{"compound": "Pt2In3", "space_group": "P-3m1, no. 164", "system": "As_Pt defect, 1/12 substitution", "method": "r2SCAN", "DOS near E_F (about ±0.4 eV) [states/eV per atom]": 0.250}
{"compound": "WRh3", "space_group": "P6_3/mmc, no. 194", "system": "Cd_Rh defect, 1/18 substitution", "method": "HSE06", "DOS near E_F (about ±0.4 eV) [states/eV per atom]": 0.477}
{"compound": "MnPd6Ni", "space_group": "P4/mmm", "system": "Li substituting for Pd (next to 2 Mn, 2 Ni and 8 Pd), 1 in 24", "method": "PBEsol", "DOS near E_F (about ±0.4 eV) [states/eV per atom]": 1.270, "spin polarization near the Fermi level [%]": -17.02, "M_tot per cell [μB]": 23.32, "largest local magnetic moment (spin contribution) [μB]": 3.909}
{"compound": "WRu12", "space_group": "Im-3, no. 204", "method": "HISS", "DOS near E_F (about ±0.4 eV) [states/eV per atom]": 0.846}
{"compound": "Ag6InSb", "space_group": "P4/mmm, no. 123", "method": "r2SCAN+D3(BJ)-ATM", "DOS near E_F (about ±0.4 eV) [states/eV per atom]": 0.255}
{"compound": "θ-TaN", "method": "optB86b-vdW", "DOS near E_F (about ±0.4 eV) [states/eV per atom]": 0.057}
{"compound": "YSb4Te7", "space_group": "P-3m1", "method": "rVV10", "DOS near E_F (about ±0.4 eV) [states/eV per atom]": 0.427}
{"compound": "LaAu5", "space_group": "P6/mmm", "method": "r2SCAN", "DOS near E_F (about ±0.4 eV) [states/eV per atom]": 0.527}
{"compound": "Nb2PtSi2", "space_group": "C2/m, no. 12", "system": "Co_Pt defect, 1/6 substitution", "method": "PBEsol", "DOS near E_F (about ±0.4 eV) [states/eV per atom]": 0.439}
{"compound": "Ni6AgS8", "space_group": "R-3, no. 148", "method": "HSE06", "DOS near E_F (about ±0.4 eV) [states/eV per atom]": 0.407}
{"compound": "CuMnSnSe4", "space_group": "Imma, no. 74", "method": "LDA", "DOS near E_F (about ±0.4 eV) [states/eV per atom]": 0.392, "spin polarization near the Fermi level [%]": 21.12, "largest local magnetic moment (spin contribution) [μB]": 3.584}
{"compound": "MnNi2Al4", "space_group": "R-3m, no. 166", "system": "Zn_Ni defect, 1/8 substitution", "method": "r2SCAN", "DOS near E_F (about ±0.4 eV) [states/eV per atom]": 0.383, "spin polarization near the Fermi level [%]": -20.34, "M_tot per cell [μB]": 8.173, "largest local magnetic moment (spin contribution) [μB]": 2.951}
{"compound": "Ra2IrNiO6", "space_group": "Fm-3m", "method": "PBEsol", "remark": "doubtful: the moment doesn't fit the electron count, so bands are partly filled on this k-mesh", "DOS near E_F (about ±0.4 eV) [states/eV per atom]": 0.495, "spin polarization near the Fermi level [%]": 1.74, "largest local magnetic moment (spin contribution) [μB]": 1.614}
{"compound": "Fe4Co4PtNi", "space_group": "P4mm, no. 99", "method": "mBEEF", "DOS near E_F (about ±0.4 eV) [states/eV per atom]": 0.481, "spin polarization near the Fermi level [%]": -44.76, "largest local magnetic moment (spin contribution) [μB]": 2.999}
{"compound": "tetrataenite (NiFe)", "method": "r2SCAN", "DOS near E_F (about ±0.4 eV) [states/eV per atom]": 0.613, "spin polarization near the Fermi level [%]": -58.11, "largest local magnetic moment (spin contribution) [μB]": 2.962, "observed": "Fe0.5Ni0.5 (alloy, Fm-3m): ordered moment 2.6 μB (for Fe, neutron diffraction and magnetometry)"}
{"compound": "PtNiAl3", "space_group": "P3m1, no. 156", "method": "r2SCAN", "DOS near E_F (about ±0.4 eV) [states/eV per atom]": 0.214}
{"compound": "Zr2Cu2Zn", "space_group": "P4/mbm, no. 127", "method": "BEEF-vdW", "DOS near E_F (about ±0.4 eV) [states/eV per atom]": 0.970}
{"compound": "Cu2Sn", "space_group": "P4/nmm, no. 129", "system": "As_Sn defect, 1/8 substitution", "method": "HISS", "DOS near E_F (about ±0.4 eV) [states/eV per atom]": 0.246}
{"compound": "Ga5N4As", "space_group": "R3m, no. 160", "method": "r2SCAN", "DOS near E_F (about ±0.4 eV) [states/eV per atom]": 0.090}
{"compound": "W3Mo2Si10", "space_group": "I4/mmm, no. 139", "system": "Sb_Si defect (site 2 of 5), with 5% antimony", "method": "r2SCAN", "DOS near E_F (about ±0.4 eV) [states/eV per atom]": 0.141}
{"compound": "Hf4MoC5", "space_group": "R-3m, no. 166", "method": "TM", "DOS near E_F (about ±0.4 eV) [states/eV per atom]": 0.219}
{"compound": "AlB2-type CrB2", "space_group": "P6/mmm, no. 191", "system": "Sn_Cr defect, 1/8 substitution", "method": "HSE06", "DOS near E_F (about ±0.4 eV) [states/eV per atom]": 0.193, "spin polarization near the Fermi level [%]": 31.14, "M_tot per cell [μB]": 16.8, "largest local magnetic moment (spin contribution) [μB]": 2.652}
{"compound": "Ta17VN18", "space_group": "R3m, no. 160", "method": "TPSS", "DOS near E_F (about ±0.4 eV) [states/eV per atom]": 0.059}
{"compound": "TaMo3Se8", "space_group": "Pm", "system": "Fe substituting for Mo (site 3 of 3), 1 in 6", "method": "rVV10", "DOS near E_F (about ±0.4 eV) [states/eV per atom]": 0.211}